Calculated properties

compound, symmetry, system, expt., method, remark, surface energy [J/m²]
Y3CSb, P4/mbm, (001) slab, -, r2SCAN+rVV10, -, 1.02
orthorhombic magnesium germanium nitride, Pna2_1, (110) slab, -, DFT (PBEsol), may be polar, 1.98
CdRhSr, P2_1/c, (011) slab, -, DFT (r2SCAN), -, 0.74
BaBF5, Pmn2_1, (121) slab, -, DFT (r2SCAN), -, 0.36
Rb3Se2S, P-62m, (11-20) slab, -, r2SCAN+rVV10, may be polar, 0.38
cadmium selenide, P3_221, (01-12) slab, -, r2SCAN+rVV10, -, 0.44
orthorhombic ruthenium diboride, -, (110) slab, -, DFT (r2SCAN), -, 2.19
In4SbP3, P-43m, (100) slab, -, r2SCAN+rVV10, -, 0.84
KSrNb2O6, P4/mmm, (102) surface, -, DFT (r2SCAN), -, 1.27
K5Sb2P2, C2/m, (001) slab, -, DFT (r2SCAN), perhaps lowered by a distortion, 0.24
RuMoNb6, I4/mmm, (213) slab, -, r2SCAN+rVV10, -, 3.14
Ni2CoSe4, Cm, (10-1) surface, -, r2SCAN+rVV10, -, 0.73
AlB2-type tantalum diboride, -, (11-22) slab, -, DFT (PBEsol), -, 2.08
Ag2SO3, P21/c, (012) surface, -, r2SCAN+rVV10, -, 0.55
gamma-Si3N4, Fd-3m, (310) surface, Si3N4 (phase not stated): mean surface energy = 1.8 J/m² (clean powder surface), DFT (r2SCAN), -, 3.06
CoFe4V, P3m1, (11-22) slab, -, DFT (r2SCAN), -, 2.80
AgZnGaS3, I-42d, (106) surface, -, DFT (r2SCAN), -, 0.53
Mn3Mo3B4, Amm2, (122) slab, -, DFT (r2SCAN), -, 2.87
Pb3GeS4, I4/mmm, (001) slab, -, r2SCAN+rVV10, perhaps lowered by a distortion, 0.31
huntite-type yttrium gallium borate, -, (11-23) slab, -, r2SCAN+rVV10, -, 1.37
CoMnP, Pnma, (112) slab, -, DFT (r2SCAN), -, 1.69
Rh5TaTi6, Immm, (123) slab, -, DFT (r2SCAN), -, 2.05
Ho2O2S, P-3m1, (01-11) surface, -, DFT (r2SCAN), -, 0.85
IrNiHf4, I422, (332) slab, -, DFT (r2SCAN), -, 2.04
LaPdIn5, P4/mmm, (112) surface, -, r2SCAN+rVV10, -, 0.92
AuMgCuSiTe4, I-4, (102) slab, -, r2SCAN+rVV10, -, 0.41
Fe3Co7, P4/mmm, (110) surface, -, r2SCAN+rVV10, -, 2.94
LiNbO3-type zinc metastannate, -, (10-17) slab, -, DFT (PBEsol), may be polar, 1.45
InCuSeS, Cc, (110) slab, -, DFT (r2SCAN), -, 0.46
Tc5Si3, I4/mcm, (101) slab, -, DFT (r2SCAN), -, 2.15
calcium metaniobate, P2_1/c, (011) slab, -, DFT (r2SCAN), -, 0.96
sodium tellurite, P2_1/c, (011) slab, -, DFT (r2SCAN), -, 0.24